First-principles data

formula	system	method	remark	result
surface-bound AlH$_{2}$(hfacac) on Cu(111)	hfac: hexafluoroacetylacetonate	optB88-vdW//rev-vdW-DF2	the same calculation in rev-vdW-DF2 missed its lab check on binding energies; a bond is so stretched that an adsorbate may be little more than its pieces	harmonic free energy of adsorption at 10 Pa (200 °C) -0.01 eV; harmonic free energy of adsorption at 10 Pa (300 °C) 0.28 eV; harmonic free energy of adsorption at 10 Pa (400 °C) 0.56 eV
a free-standing (001) film of 6 cation layers cut from tetragonal (P42/nmc) HfO2	indexed on a 3.6 × 3.6 × 5.2 Å cell, at -1.5% biaxial strain, bare	LDA on r2SCAN+rVV10 geometries	not checked against measurements	surface energy (mean of both faces, relative to the equally strained crystal) 1.73 J/m²; energy relative to the bulk monoclinic (P21/c) phase without strain 560.7 meV per cation; energy of the equally strained crystal that it was cut from relative to the bulk monoclinic (P21/c) phase without strain 115.8 meV per cation; magnitude of the difference between its faces' vacuum levels 0.00 eV
monoclinic (P21/c) Hf$_{0.5}$Zr$_{0.5}$O$_{2}$ with Y on 12.5% and Ge on 6.25% of cation sites and compensating vacancies on 3.12% of O sites	fully relaxed, single Hf$_{13}$Zr$_{13}$Y$_{4}$Ge$_{2}$O$_{62}$ SQS	DFT-r2SCAN	-	mean static permittivity (at fixed strain) 18.2; lowest principal static permittivity (at fixed strain) 15.7; middle principal static permittivity (at fixed strain) 18.8; highest principal static permittivity (at fixed strain) 20.2
CH$_{3}$C(C)C(C)CH$_{2}$(ads) → CH$_{2}$C(C)C(C)CH$_{2}$(ads) + H(ads) on Ru(0001) at an O precoverage of 3.9 nm⁻²	cell cross-section 1.02 nm^2	rev-vdW-DF2	not checked against measurements; the layer rearranges into a higher form than its reference, and a lower one may exist	reaction energy (each species adsorbed separately) 0.26 eV